Ti2MoCo (Fm-3m) by PBEsol+DMFT -> largest persistent d-electron local moment in the paramagnet 0.148 μB, largest unscreened (instantaneous) d-shell local moment 1.708 μB, m*/m_band 1.217
Fe6PtNi (P4/mmm), P4/mmm order with 33% unlike pairs by PBEsol+DMFT -> largest persistent d-electron local moment in the paramagnet 2.112 μB, largest unscreened (instantaneous) d-shell local moment 2.526 μB
La2RhIn4Ge2 (I4/mmm), constrained to the La2RhAl4Ge2 lattice by PBEsol+DMFT -> largest persistent d-electron local moment in the paramagnet 0.046 μB, largest unscreened (instantaneous) d-shell local moment 1.065 μB, m*/m_band 1.006
niobium disulfide (NbS2) (P6_3mc) by PBEsol+DMFT -> largest persistent d-electron local moment in the paramagnet 0.147 μB, largest unscreened (instantaneous) d-shell local moment 1.676 μB, m*/m_band 1.110
Ni3SbI3 (Pm), constrained to the Zn3SbI3 lattice by PBEsol+DMFT -> largest persistent d-electron local moment in the paramagnet 0.863 μB, largest unscreened (instantaneous) d-shell local moment 1.074 μB, m*/m_band 4.977
Mg2RuH6 (Fm-3m), uniaxial strain ε = -1% along [111] by PBEsol+DMFT -> largest persistent d-electron local moment in the paramagnet 0.034 μB, largest unscreened (instantaneous) d-shell local moment 1.198 μB
MoSn2S6 (P-31m) by PBEsol+DMFT -> largest persistent d-electron local moment in the paramagnet 0.390 μB, largest unscreened (instantaneous) d-shell local moment 1.872 μB, m*/m_band 1.234
LaScPtCoZn4 (Amm2) by PBEsol+DMFT -> largest persistent d-electron local moment in the paramagnet 0.254 μB, largest unscreened (instantaneous) d-shell local moment 1.341 μB, m*/m_band 1.202